Computed values

When LaLu3Co4Si4 (I4mm) is calculated with rev-vdW-DF2 (remark: doubtful: it includes the strain energy of another functional's geometry), the ΔE_mix vs. P4/nmm LaCoSi and P4/nmm LuCoSi is 31.49 meV per atom.